Simulation summary

Si dangling bond (backed by three N) after F addition, near the interface of Si₃N₄ on the polar faces of Al₀.₂₅Ga₀.₇₅N, 5.1 Å into the amorphous Si3N4 from interface 2, the N face, (000-1), of Al0.25Ga0.75N against Si3N4 by DFT-HSE06 (remark: one site in one model; shallow levels aren't counted; a lower structure may be missing) → stable charge across the gap of Al0.25Ga0.75N 0.00 e
S atom taking the place of an N dangling-bond atom backed by two Ga and one Al, near the interface of SiO₂ deposited on polar-face Al₀.₂₅Ga₀.₇₅N, 1.1 Å into the Al0.25Ga0.75N from interface 2, the N face, (000-1), of Al0.25Ga0.75N against SiO2 by DFT-r2SCAN (remark: one site in one model; shallow levels aren't counted) → stable charge across the gap of Al0.25Ga0.75N 0.00 e